DFT results

| compound | space group | case | functional | remark | result |
|---|---|---|---|---|---|
| 4H-SiC | P63mc | interstitial C next to interstitial N, 4H polytype, charge 0, spin 1/2, about C1 symmetry, nucleus: Si with 4 C at 1.84 to 1.89 Å, 2.75 Å from the atom with the most spin | hybrid DFT (HSE06) | this charge is never the stable one; the isotropic part lacks core polarization | ²⁹Si A-tensor principal component of least magnitude -95.0 MHz; ²⁹Si hyperfine parameter A_2 (principal values ordered by magnitude) -95.8 MHz; silicon-29 hyperfine interaction along the principal axis of strongest coupling -117 MHz |
| a free-standing (100) film of 6 cation layers cut from β (C2/m) Ga2O3 | - | indexed on a 12.2 × 3.0 × 5.8 Å cell, 2×1 cell, with 4 HF taken up on each face per 35 Å² cell | r2SCAN+rVV10 | not checked against measurements | mean F–cation distance for F atoms bonded to 1 cation at the surface 1.90 Å; mean Bader charge on surface fluorine atoms coordinated to 1 cation -0.76 e; mean surface M–(μ_2-F) bond distance 2.04 Å; average Bader charge of 2-fold coordinated surface F -0.78 e; mean Bader charge on FH at the surface with no bonds to cations -0.02 e; mean surface M–(μ_3-O) bond distance 1.90 Å |
| monoclinic HfO2 | P21/c, #14 | interstitial gold, charge +2, spin 1/2, about Ci symmetry, nucleus: Hf with 7 O at 2.02 to 2.26 Å and 1 Au at 2.61 Å, 2.61 Å from the atom with the most spin, mean of 2 alike | DD-PBE0 on HSE06 geometries | hardly checked against measurements for such a metal; this charge is never the stable one; the isotropic part lacks core polarization | Hf-177 isotropic HFCC -8.61 MHz; ¹⁷⁷Hf anisotropic hyperfine parameter b (A∥ = a + 2b) -0.57 MHz |
| 2×1-reconstructed Si(100) with both atoms of each dimer terminated by one H apiece | - | reaction Si-H* + HfCl4 → Si-Cl* + HfHCl3, 1.18 nm² cell, gas at 10 Pa | transition-state theory on ωB97M-V//r2SCAN+rVV10 | not checked against measurements | Arrhenius-form activation energy for release of the gaseous product from the surface at 250 °C 0.63 eV; log10 of the rate coefficient for desorption of the gaseous product in s⁻¹ at 250 °C 11.4 |
| aqueous conversion of [HfF(OH)4(H2O)]⁻ (octahedral, singlet) to [HfF(OH)4(H2O)2]⁻ (pentagonal bipyramidal, singlet) | - | balanced by liquid water | ωB97M-V/SMD//B3LYP-D4 with no outer waters | not checked against measurements | standard Gibbs free energy change at 25 °C 32.9 kJ/mol |
| reaction TiCpCl3(g) + 5/2 [AlCl3]2(g) + 15/2 H2(g) → Al3Ti(s) + AlCp(g) + AlCl3(g) + 15 HCl(g) | - | - | rev-vdW-DF2 | this method missed its lab check, putting depositions too far uphill | reaction energy (electronic) 19.13 eV; free energy of reaction, ΔG_r, at 200 °C and a partial pressure of 1 bar for each gas 14.71 eV; free energy of reaction, ΔG_r, at 300 °C and a partial pressure of 1 bar for each gas 13.82 eV; free energy of reaction, ΔG_r, at 400 °C and a partial pressure of 1 bar for each gas 12.95 eV |
| polar tetragonal (P4mm) BaTiO3(001) slab between the (001) faces of two short-circuited rhodium electrodes | - | 16 cation planes thick, ending in TiO2 below and BaO above, fcc Rh strained to fit the film, abrupt single-domain model, polarized toward the top interface, reached by spontaneous reversal from the opposite polarity, at the interface that the polarization points away from | r2SCAN+rVV10 | not checked against measurements | interface distance d from the film's terminal cations to the electrode's first atomic layer 2.12 Å; buckling of the first electrode layer 0.00 Å; σ_Bader (electrode half next to the interface) 1.01 e/nm²; avg. Bader charge, outermost film O -1.16 e; signed distance from the film's outermost cation plane to its outermost oxygen atom (outward positive) 0.08 Å |
| ZrNiAl-type RuHfP | - | (0001) top surface, current in that plane and perpendicular to [11-20], single crystal with fully diffuse surfaces | PBEsol + a Boltzmann size-effect model | not checked against measurements; its bulk resistivity comes from a calculation that missed its lab check; the lattice has imaginary phonons at 295 K in one or more functionals; the mean free path is too short for Boltzmann transport to be reliable | resistivity at 295 K for a film thickness of 5 nm 476 micro-ohm cm; resistivity at 295 K for a film thickness of 10 nm 448 micro-ohm cm; resistivity at 295 K for a film thickness of 20 nm 436 micro-ohm cm |
| SiO2(101) (α-cristobalite, 4.9 Si–CH3 nm⁻²) | - | O atom (in C5H8O2; bonded to H and C; donating an H bond to O) of reacted acetylacetone (enol) (turned into C6H11O2 (with CH3 from the slab, on Si)), coverage 0.61 per nm² | r2SCAN on r2SCAN+rVV10 geometries | other products may be lower | ground-state Bader charge of O -1.29 e; O Bader charge (core-hole state, incl. hole charge) -0.78 e; gain in QTAIM electron population of the adsorbate due to the core hole (exaggerates the charge transfer) 0.16 |
| CH3C(CH3)NH/Mo(111) | - | - | optB88-vdW//rev-vdW-DF2 | the same calculation in rev-vdW-DF2 missed its lab check | chemisorption or physisorption energy (negative if bound) -2.06 eV; ΔE_f (vs. CH4(g), NH3(g), H2(g)) 1.03 eV |
| w-AlN | - | calcium at the aluminum position, in its lowest form at each charge | DD-r2SCAN | not checked against measurements | algebraically smallest eigenvalue of P_ij, the elastic dipole tensor, in the 0 charge state (positive if the crystal expands) 14.0 eV; median of the three elastic dipole tensor eigenvalues for the defect with charge 0 (positive when the crystal tends to expand) 18.2 eV; highest principal component of the elastic dipole tensor, P_max (charge state 0, positive for expansion of the host) 18.7 eV |
| a-InGaZnO4 at a low density of 5.24 g/cm³ | - | Ga atom (bonded to 4 O; 3.20 Å from the defect) at an O vacancy holding one H (charge +1; as H on metal; the missing O was bonded to 2 Ga and 1 Zn; nearest metals Ga at 1.9 Å, Zn at 2.7 Å, Ga at 3.1 Å, Zn at 3.2 Å and Ga at 3.3 Å) | HSE06 on r2SCAN geometries | such values missed their lab check; a learned potential made the glass | C_Q(⁷¹Ga) -19.1 MHz |
| an isolated pair of neutral Ta and Bi atoms | - | lowest electronic state found, head-on collision, by centre-of-mass energy | scalar-relativistic MP2 | not checked against measurements | closest-approach distance at 300 eV 1.035 Å |
| the aqueous reaction Si(CH3)(OSiH3)3 + S(O)2(OH)(OOH) → Si(OCH3)(OSiH3)3 + H2SO4 | - | undissociated molecules at 1 mol/L in pure water, no explicit solvent | LC-ωPBE-D3(BJ)/SMD//B3LYP-D4 | checked against only a few measurements | G(products) − G(reactants) at 25 °C -347.2 kJ/mol |
| interfacial Cl in the Cu(111)/Ti-TiN(111) coincidence interface (Ti-terminated TiN) | - | one solute atom per 0.66 nm², matched at 4:3 surface cells, rotated by 30°, TiN strained by -2.4% and -2.4% | DFT-PBEsol | the same calculation in r2SCAN missed its lab check; an idealized interface, with no sites tried inside the TiN; the conductor would break within itself first | Δ(2γ_int) per solute atom in the Rice-Wang model, solute on the TiN fracture surface (negative = embrittling) -4.29 eV |
| unsupported (011) nanosheet comprising 8 cationic layers of orthorhombic Pca21-ZrO2 | - | polar axis c, with 3 H2O taken up on each face per 38 Å² cell | r2SCAN+rVV10 | not checked against measurements | fraction of the bulk polar displacement present at the slab centre, along the bulk polar direction 67 %; magnitude of the cation off-centring relative to the anions, parallel to the surface, at the centre of the film 0.202 Å; polar cation shift u_⊥ w.r.t. anions (film center, toward the + face) 0.070 Å |
| the reaction Co(tmeda)Cl2* + SiH3* → Co(tmeda)Cl* + SiH3Cl* on Co/Si-terminated CoSi(100) | - | tmeda: tetramethylethylenediamine | RPBE//rev-vdW-DF2 | the barrier may be far too high, as the path may not begin at the reactant's lowest pose | transition-state energy relative to the separately adsorbed reactants 0.58 eV |
| Cl-covered TiN(100) at a coverage of 5.6 Cl atoms/nm², starting from the clean surface | - | 0.71 nm² cell | r2SCAN+rVV10 | from a provisional projection | pre-modification mean ICOHP of the back bonds to N that survive, at surface Ti that becomes bonded to 1 added Cl -3.52 eV; final-state average ICOHP of the unbroken back bonds to N of surface Ti atoms having 1 added Cl neighbours -3.02 eV |
| gas-phase reaction SnEtCl3 → SnHCl3 + C2H4 | - | - | transition-state theory on ωB97M(2)//PBE0-D3(BJ) | not checked against measurements | log10 of the HPL rate constant k∞ in s⁻¹ at 200 °C -22.9; log10 of the HPL rate constant k∞ in s⁻¹ at 300 °C -16.6; log10 of the HPL rate constant k∞ in s⁻¹ at 400 °C -12.2 |
| intermediate in the aqueous cleavage of the Ge-O bond of Ge(OH)3-OSiH3 (a cluster model of SiGe's oxide) by OH⁻ | - | 3 further explicit waters, etchant at 1 mol/L, associative path; at this point: adduct | B3LYP-D4/C-PCM | - | d(Ge–O) for the bond to the leaving group 1.893 Å |
| gas-phase reaction Hf(NMe2)3(iPr-amd) → Hf(NMe2)3 + iPr-amd | - | iPr-amd: N,N'-diisopropylacetamidinato | r2SCAN-D4//PBE0-D3(BJ) | not checked against measurements | BDE_298 446.9 kJ/mol |
| acid hydrolysis of the Zr–N bond by aqueous H3O⁺ in the ZrF3-NHZr(OH)3 cluster model of an oxidized zirconium nitride surface | - | 3 further explicit waters, etchant at 1 mol/L, hydrolysis | B3LYP-D4/C-PCM | this method missed its lab check; the metal has fewer neighbors than in many solids, so may react far more easily than its film; the metal may hold too few waters; ωB97M-V's barriers on metals are below measured ones; forms with a further bridge, which can be much lower, were left out | ΔG at 25 °C from the lower to the upper of the two points defining the ωB97M-V barrier 60.9 kJ/mol |
| the gas-phase dissociative ionization e⁻ + GaMe2(StBu) → GaMe2 + StBu⁺ (rearranged) + 2 e⁻ | - | - | r2SCAN-D4//ωB97X-D3(BJ) | not checked against measurements | thermochemical onset at 0 K 9.76 eV |
| adsorbed H2O2 on clean InP(110) | - | coverage 0.68 per nm², reacted: split into O (on P) and OH2 (on In), 1 O-O and 1 O-H bonds opened and 1 O-H bond formed | r2SCAN+rVV10 | this method missed its lab check; other products may be lower | reaction energy for chemisorption from the gas, with reaction at the surface (negative = exothermic) -4.28 eV |